Computed values

Formula	System	Theory	Remark	Result
uncovered (0001) face of ruthenium	O atom (in O3Ru; bonded to Ru, and to 2 Ru of the surface) of the adsorbed product of the step RuO4 → RuO3* + O*, surface coverage 0.99 nm⁻²	r2SCAN+rVV10	the product may have lower forms	internuclear distance of the oxygen-ruthenium bond 1.96 Å; distance from O to the nearest surface Ru atom 1.98 Å; longest O–Ru bond length to the surface 2.22 Å; z − z(top heavy atom of the adsorbate-free surface) 1.7 Å
bare Rh(111)	O atom (bonded to Ru, and to 2 Rh of the surface; one of 2 alike) of intact adsorbed RuO4, coverage 1.01 per nm²	r2SCAN+rVV10	partly dissociated, with a bond stretched by over 18%; at best metastable, as a reacted form is lower	internuclear distance of the oxygen-ruthenium bond 1.99 Å; distance from O to the nearest surface Rh atom 2.02 Å; longest O–Rh bond length to the surface 2.04 Å; z − z(top heavy atom of the adsorbate-free surface) 1.6 Å
TiSi$_2$(001) (Strukturbericht C54, clean surface)	O atom (bonded to Ru, and to Ti of the surface; one of 2 alike) of intact adsorbed RuO4, surface coverage 0.64 nm⁻²	r2SCAN+rVV10	the thin slab distorts; the surface is metastable, as it has a lower form; partly dissociated, with a bond stretched by over 18%; at best metastable, as a reacted form is lower; a bond of the surface opens	internuclear distance of the oxygen-ruthenium bond 2.05 Å; O(adsorbate)-Ti(surface) bond distance 1.73 Å; z − z(top heavy atom of the adsorbate-free surface) 1.9 Å
uncovered (111) face of platinum	O atom (in O3Ru; bonded to Ru, and to Pt of the surface; one of 2 alike) of the adsorbed product of the step RuO4 → RuO3* + O*, surface coverage 0.94 nm⁻²	r2SCAN+rVV10	the program warned about the relaxation's electronic state; the product may have lower forms	internuclear distance of the oxygen-ruthenium bond 1.78 Å; O(adsorbate)-Pt(surface) bond distance 2.02 Å; z − z(top heavy atom of the adsorbate-free surface) 2.1 Å
bare amorphous InGaZnO4	O atom (bonded to Ru, and to Ga of the surface) of intact adsorbed RuO4, coverage 0.86 per nm²	r2SCAN+rVV10	one small patch, and a learned potential made the glass	internuclear distance of the oxygen-ruthenium bond 1.75 Å; O(adsorbate)-Ga(surface) bond distance 2.24 Å; z − z(top heavy atom of the adsorbate-free surface) 0.0 Å